Compound; Space group; Theory; Calculated G0W0 band gap without excitonic effects [eV]
Mg₂O₈W₃; No. 186; G0W0@r²SCAN, before the exciton; 3.43
BaN₃YZr; No. 15; G0W0@r²SCAN, before the exciton; 2.47